BGO (Bi4Ge3O12), (110) surface plane
functional: DFT (r2SCAN)
electron affinity χ from a semilocal functional: 2.64 eV
ionisation energy I at the semilocal level: 6.82 eV

SrLaInO4 (Pca21), (100) surface
functional: DFT (r2SCAN)
remark: about 1.4 eV more on a face of like energy
electron affinity χ from a semilocal functional: 0.82 eV
ionisation energy I at the semilocal level: 4.31 eV

(01-12)-oriented 3R-AgScO2 surface
functional: DFT (r2SCAN)
electron affinity χ from a semilocal functional: 3.02 eV
ionisation energy I at the semilocal level: 5.57 eV

BiTaO4 (P-1), (001) surface
functional: r2SCAN+rVV10
remark: about 0.5 eV more on a face of like energy
electron affinity χ from a semilocal functional: 3.00 eV
ionisation energy I at the semilocal level: 6.29 eV

(001)-oriented Te2O3F2 surface (#2)
functional: r2SCAN+rVV10
electron affinity χ from a semilocal functional: 3.53 eV
ionisation energy I at the semilocal level: 7.46 eV